unsupported (100) thin film of β-phase (C2/m) Ga<sub>2</sub>O<sub>3</sub> with a thickness of 6 cation layers, indexed on a 12.2 × 3.0 × 5.8 Å cell, 2×1 cell, with 5 H2O taken up on each face per 35 Å² cell / one-shot HSE06 on r2SCAN+rVV10 orbitals and geometries (remark: not checked against measurements) / ΔE vs. bulk β (C2/m) and free H<sub>2</sub>O, 0 K -129.8 meV per cation